Crystal & Space group & Method & Result & expt. \\
\hline
TiO2 & P2/m & DFT-r2SCAN & density 4.07 g/cm³ & TiO2 (rutile, P42/mnm): density = 4.25 g/cm³ (from X-ray cell) \\
michenerite (PdBiTe) & - & DFT-r2SCAN & share of sunlight that a flat surface absorbs 42 %; plasmonic quality −ε1/ε2 at 633 nm 0.00; reflectance at 633 nm 53 %; transmittance of daylight through a film 10 nm thick 19 % & - \\